Calculated properties

MoTiHf$_{2}$Si$_{4}$ in Pm, +2% biaxial strain in the (001) plane, other dimensions held by r²SCAN (remark: doubtful) → strain energy per atom 14.95 meV atom⁻¹
Mg2CdZn5O8 in R3m, +0.75% biaxial strain in the (0001) plane by SevenNet-0 (machine-learned potential) → strain energy per atom 0.926 meV atom⁻¹, average in-plane stress (tensile positive) 1.520 GPa
Bi$_{5}$Sb$_{3}$ in R3m, -0.8% uniaxial strain along [11-20] by r2SCAN+D4 → strain energy per atom 0.367 meV atom⁻¹, uniaxial stress σ (positive in tension) -0.458 GPa
BPO4 in I222, -1.5% uniaxial strain along [100] by PBE+D3(BJ) → strain energy per atom 4.292 meV atom⁻¹, uniaxial stress σ (positive in tension) -7.453 GPa
InBi$_{2}$SbTe$_{6}$, 2D form, +0.5% biaxial strain in its plane by MACE-MPA-0 (machine-learned potential) → strain energy per atom 0.330 meV atom⁻¹, mean in-plane 2D stress (positive = tensile) 0.312 N/m
Nb$_{2}$ZrHfO$_{8}$ in P2/m, +3% uniaxial strain along [010], other dimensions held by PET-OMAD-S (machine-learned potential) → strain energy per atom 10.98 meV atom⁻¹, uniaxial stress σ (positive in tension) 10.92 GPa
Ni$_{2}$CoFe in Pmm2, -1.2% biaxial strain in the (100) plane by MACE-MPA-0 (machine-learned potential) → strain energy per atom 2.606 meV atom⁻¹, average in-plane stress (tensile positive) -3.214 GPa
YSc4N5 in I4/m, +1% biaxial strain in the (110) plane by GGA-PBEsol → strain energy per atom 3.206 meV atom⁻¹, average in-plane stress (tensile positive) 4.262 GPa